Computed values

α-cristobalite SiO₂ (101) with silanol number αOH = 4.9 nm⁻² (single silanols), surface O atom (bonded to Si, and to Hf of the adsorbate; 0.4 Å below the adsorbate-free surface's top heavy atom) beside the adsorbed product of the step Hf-O-H* + HfCl4 → Hf-O-HfCl3* + HCl (earlier: HfCl4 binds at O-H and loses Cl as HCl, then H2O replaces the grafted group's Cl with OH, releasing HCl (three times)), surface coverage 0.61 nm⁻² by r2SCAN+rVV10 (remark: the product may have lower forms) -> length of the O–Si bond 1.62 Å, r(O_surf–Hf_ads) 1.93 Å